Computed values

## zinc blende GaP, technetium atom occupying a gallium lattice site, net spin 1 μB at charge +1 and 0 μB at charge 0
r2SCAN results
remark: such barriers missed their lab check, and real ones can be far lower
classical barrier for hole capture at charge state 0 (configuration-coordinate diagram): 0.00 eV
Marcus barrier for hole capture in charge state 0: 0.00 eV

## 180° domain wall on the (11-20) plane in wurtzite GaN, the armchair inversion boundary
HSE06 on r²SCAN+rVV10 geometries results
remark: not checked against measurements
domain wall energy per unit area: 361.6 mJ/m²
areal energy barrier for rigid domain-wall motion by one step: 316.5 mJ/m²

## the aqueous cleavage of the Si-N bond of SiF3-N(SiH3)2 (a cluster model of silicon nitride) by water (helped by NH4⁺), 3 further explicit waters, etchant at 1 mol/L, associative path
r²SCAN-D4/SMD//B3LYP-D4 results
remark: this method missed its lab check; in ωB97M-V/SMD it lies below a neighboring minimum, so is no barrier from that side
relative free energy of the second transition structure (H transfer) at 25 °C, with the sum of the isolated reactants set to zero: 4.9 kJ/mol

## γ-VH<sub>2</sub>
RPBE//rev-vdW-DF2 results
remark: not checked against measurements
Gibbs free energy of formation at 200 °C from solid V and H<sub>2</sub> gas at 1 bar (harmonic approximation): 0.151 eV atom⁻¹
Gibbs free energy of formation at 300 °C from solid V and H<sub>2</sub> gas at 1 bar (harmonic approximation): 0.201 eV atom⁻¹
Gibbs free energy of formation at 400 °C from solid V and H<sub>2</sub> gas at 1 bar (harmonic approximation): 0.252 eV atom⁻¹

## polar orthorhombic ZrO<sub>2</sub> containing Ge on 3.12% of cation sites and uncompensated V_O on 1.56% of O sites, stress-free, one quasi-random Zr31GeO63 cell
HSE06 on r²SCAN+rVV10 geometries results
remark: not checked against measurements
theoretical VBM–CBM gap (counting any defect levels): 3.69 eV

## free-standing (100) film of 2 cation layers cut from body-centred tetragonal (P42/mnm) ZnO, indexed on a 5.5 × 5.5 × 3.3 Å cell, bare
r²SCAN on r²SCAN+rVV10 geometries results
remark: not checked against measurements
surface energy γ (mean of both faces): 0.71 J/m^2
formation energy E<sub>f</sub> with respect to bulk wurtzite (P63mc): 462.4 meV per cation
energy of the crystal that it was cut from relative to the bulk wurtzite (P63mc) phase: 65.5 meV per cation
absolute vacuum-level difference between the two surfaces: 0.00 eV

## OSG (SiCOH) with one methyl group per Si atom (modeled as Si<sub>22</sub>C<sub>22</sub>O<sub>33</sub>H<sub>66</sub>), one HCl molecule
transition-state theory on PBE0-D3(BJ) on r²SCAN+rVV10 geometries results
remark: not checked against measurements; the glass is a bond-switching model; may hold only below about 10^5 Pa; uncertain by an order of magnitude or more; a real film may be far more permeable; in some cells a lower path may be missing, or the top is approximate, as no saddle converged, or one of the path's saddles is unconfirmed, so the barrier may be too low
log10 P (P in mol m⁻¹ s⁻¹ Pa⁻¹, dilute gas, 25 °C, median of 5 cells): -16.4

## hcp-Ru STGB (10-11)[1-210] with P solute, one solute atom per 0.66 nm²
r2SCAN results
remark: not checked against measurements
energy change on moving the solute from a substitutional site in bulk Ru to its most stable site on either fracture surface: -3.35 eV

## wurtzite AlN with In on 33.3% of the cation sites, stress-free, one quasi-random Al32In16N48 cell, uniform polarization reversal through the layered hexagonal structure
HSE06 on r²SCAN+rVV10 geometries results
remark: not checked against measurements
polarisation switching barrier: 350.5 meV per formula unit

## 4H-SiC (No. 186), germanium atom occupying a carbon lattice site, 4H polytype, hexagonal (h) C site, charge +1, 1 unpaired electron, no free-carrier scattering, 1e20 defects/cm³
HSE06 (partly with r²SCAN force constants) + T-matrix and Boltzmann transport results
remark: the same calculation in r2SCAN missed its lab check on dopants that give free carriers; the defect's scattering is probably a little low; leaves out scattering by the defect's spin or reorientation; rough, as its electronic state depends on the k-points; the force constants are rough
defect contribution to the mean phonon scattering rate at 2 THz: 1.8 ns⁻¹
defect contribution to the mean phonon scattering rate at 3 THz: 15 ns⁻¹
defect contribution to the mean phonon scattering rate at 4 THz: 170 ns⁻¹
defect contribution to the mean phonon scattering rate at 6 THz: 230 ns⁻¹
defect contribution to the mean phonon scattering rate at 8 THz: 170 ns⁻¹
defect contribution to the mean phonon scattering rate at 12 THz: 130 ns⁻¹

## InGaZnO4 (P2/m), Al on Ga's site next to Si on Ga's site, Ga and Zn ordered in rows, charge +1, atom: Al with 4 O at 1.74 to 1.80 Å, part of the defect
r2SCAN results
QTAIM atomic charge of Al in the ground state: 2.49 e

## TiSi<sub>2</sub> (No. 70), interstitial phosphorus atom, P takes a site of Si and pushes that atom out, under 1 bar each of PH3 and H2, if no compound forms
RPBE on rescaled r²SCAN geometries results
remark: not checked against measurements; a lower, broken-up form of the interstitial isn't counted
base-10 logarithm of the solid solubility of phosphorus at 100 °C in atoms per matrix atom: -30.5
base-10 logarithm of the solid solubility of phosphorus at 400 °C in atoms per matrix atom: -16.2
base-10 logarithm of the solid solubility of phosphorus at 800 °C in atoms per matrix atom: -9.5